Relaxed structures from a DFT study of an ordered monolayer of the thiol C18H38S (R-SH → RS* + H*, R = octadecyl, H* on a surface anion) on bare rutile GeO2(110)

They can include metastable forms, forms that only their symmetry keeps from distorting, and reference structures, such as a clean host or a free molecule. Many lattices were held, and may come from another functional. Learned potentials proposed many of the starting structures, and made any amorphous part.

A slab (18 C, 16 Ge, 38 H, 32 O and 1 S atoms), relaxed in rev-vdW-DF2 with the first 24 atoms held:
105
Lattice="4.6508 3.3609 0 -3.643 5.0413 0 0 0 54" pbc="T T F"
O 0.502 4.201 1
O 2.828 5.882 1
Ge -0.661 3.361 2.067
Ge 1.665 5.041 2.067
O 0.484 1.776 2.162
O 2.809 3.457 2.162
O -1.805 4.944 2.163
O 0.52 6.625 2.163
Ge 2.324 1.68 2.459
Ge 4.649 3.361 2.459
O 0.502 4.2 3.44
O 2.827 5.881 3.44
O 2.323 1.68 4.256
O 4.649 3.361 4.256
Ge 0.501 4.2 5.282
Ge 2.827 5.881 5.282
O 0.053 2.372 5.391
O 2.378 4.053 5.391
O -1.375 4.349 5.39
O 0.95 6.029 5.39
Ge 1.161 0.84 5.512
Ge 3.486 2.52 5.512
O 2.323 1.68 6.677
O 4.649 3.36 6.677
O 0.505 4.194 7.302
O 2.833 5.874 7.275
Ge -0.685 3.337 8.501
Ge 1.693 5.056 8.499
O 0.453 1.809 8.595
O 2.786 3.496 8.593
O -1.78 4.895 8.577
O 0.557 6.584 8.575
Ge -1.316 6.715 8.62
Ge 1.008 8.396 8.673
O 0.497 4.209 9.706
O 2.825 5.879 9.79
O -1.299 6.694 10.503
O 1.017 8.377 10.607
Ge 0.507 4.195 11.481
O 0.08 2.414 11.758
O 2.331 4.038 11.787
O -1.328 4.33 11.818
Ge -2.437 5.903 11.82
O 0.946 5.97 11.824
Ge -0.191 7.514 11.835
Ge 2.839 5.866 11.948
O 2.315 1.676 13.008
O -3.631 5.028 13.067
H -0.47 0.66 13.671
H -0.658 4.382 14.045
S 2.915 5.585 14.245
C -0.726 3.641 14.854
H 0.288 3.276 15.084
H -1.033 6.321 15.361
H -2.475 4.376 15.882
C -1.385 4.315 16.059
C -0.837 5.73 16.275
H 0.264 5.697 16.386
H 2.168 3.391 16.663
H -1.245 3.697 16.965
H 1.077 1.28 17.433
C -1.462 6.427 17.483
C 2.529 2.872 17.574
H 3.63 2.995 17.575
H 1.757 5.538 18.001
H -1.152 5.916 18.415
H 0.847 3.366 18.844
C 1.941 3.544 18.816
H 3.295 5.233 18.819
C 2.204 5.047 18.887
H 1.397 7.682 19.332
H 2.349 3.056 19.723
H -1.689 4.063 20.113
C -2.773 3.848 20.21
H 0.571 5.486 20.237
C 1.657 5.698 20.157
H 0.03 1.426 20.652
H 2.123 5.225 21.043
H 1.614 1.2 21.4
C 0.537 0.969 21.523
C 1.347 7.857 21.488
H 0.269 7.625 21.597
H -0.314 3.585 21.968
H -2.808 4.038 22.366
H 1.287 3.371 22.683
C 0.027 1.62 22.808
C 0.214 3.135 22.832
H 3.604 4.741 22.942
H -0.566 5.753 23.258
H 0.546 1.172 23.677
H 1.031 5.51 23.971
C -0.271 3.795 24.122
C -0.047 5.306 24.128
H -1.348 3.578 24.266
H 2.797 2.884 24.47
H 0.249 3.338 24.987
H 0.77 7.731 25.149
C 3.344 2.482 25.343
C -0.507 6.01 25.404
H -1.579 5.793 25.583
H 0.038 5.595 26.274
H 3.042 4.305 26.513
C 2.903 3.216 26.608
H 1.837 3.033 26.823
H 3.48 2.879 27.485

A slab (18 C, 16 Ge, 38 H, 32 O and 1 S atoms), relaxed in rev-vdW-DF2 with the first 24 atoms held:
105
Lattice="-5.9684 3.3609 0 -4.6508 -3.3609 0 0 0 54" pbc="T T F"
O -6.474 -0.84 1
O -4.149 0.84 1
Ge -5.311 0 2.067
Ge -2.986 1.681 2.067
O -4.167 -1.585 2.162
O -8.781 -0.097 2.163
O -1.841 0.096 2.162
O -6.456 1.584 2.163
Ge -2.327 -1.681 2.459
Ge -0.002 0 2.459
O -6.474 -0.841 3.44
O -4.149 0.84 3.44
O -2.328 -1.681 4.256
O -0.002 0 4.256
Ge -6.475 -0.841 5.282
Ge -4.149 0.84 5.282
O -4.598 -0.989 5.391
O -8.351 -0.693 5.39
O -2.272 0.692 5.391
O -6.026 0.988 5.39
Ge -3.49 -2.521 5.512
Ge -1.165 -0.841 5.512
O -2.328 -1.681 6.677
O -0.002 -0.001 6.677
O -6.462 -0.86 7.297
O -4.144 0.831 7.279
Ge -5.284 0.009 8.499
Ge -3.006 1.655 8.502
O -4.188 -1.551 8.601
O -8.741 -0.143 8.563
O -1.869 0.126 8.603
O -6.427 1.53 8.563
Ge -5.96 3.345 8.629
Ge -8.291 1.671 8.66
O -6.48 -0.833 9.702
O -4.157 0.844 9.796
O -5.926 3.302 10.508
O -8.267 1.639 10.586
Ge -6.457 -0.875 11.477
O -2.236 0.712 11.747
O -4.636 -1.022 11.774
Ge -9.47 0.786 11.827
Ge -7.076 2.516 11.818
O -8.262 -0.709 11.862
O -6.04 0.894 11.872
Ge -4.143 0.816 11.955
O -5.932 3.306 12.995
O -2.337 -1.657 13.051
H -2.786 -0.927 13.633
S -3.778 0.688 14.236
H -7.009 0.284 14.318
H -5.166 -1.292 14.585
C -5.073 -0.305 15.073
C -6.421 0.386 15.243
H -6.273 1.472 15.386
H -9.146 0.15 15.481
H -4.604 -0.487 16.058
H -7.253 -1.298 16.319
C -7.223 -0.197 16.406
C -8.655 0.338 16.456
H -2.661 -1.923 16.589
H -0.806 0.106 16.694
H -6.705 0.023 17.361
H -4.87 1.967 17.415
C -9.486 -0.297 17.571
C -4.943 -3.114 17.666
H -4.906 -2.02 17.835
H -3.061 0.021 17.931
H -8.975 -0.151 18.543
H -7.129 1.866 18.618
C -1.115 -0.401 18.78
C -2.533 0.155 18.898
H -2.488 1.249 19.064
H -5.298 -0.078 19.172
H -0.59 -0.264 19.746
H -3.393 -1.59 19.849
C -3.35 -0.496 20.014
C -4.769 0.058 20.136
H -4.724 1.152 20.301
H -7.536 -0.195 20.412
H -2.82 -0.359 20.978
H -5.62 -1.688 21.092
C -5.582 -0.593 21.254
C -7.004 -0.046 21.373
H -6.964 1.05 21.527
H -9.773 -0.318 21.668
H -5.054 -0.451 22.218
H -3.196 1.577 22.351
C -7.81 -0.688 22.502
C -9.234 -0.143 22.621
H -9.197 0.955 22.747
H -1.369 -0.414 22.921
H -7.278 -0.535 23.462
H -5.398 1.498 23.65
C -5.377 2.598 23.771
C -0.841 -0.24 23.88
H -5.475 -2.503 24.02
H -3.62 -0.547 24.17
H -9.497 -0.573 24.725
H -7.611 1.379 24.873
C -1.637 -0.885 25.015
C -3.072 -0.37 25.111
H -3.093 0.716 25.302
H -3.63 -0.865 25.921
H -1.113 -0.706 25.973
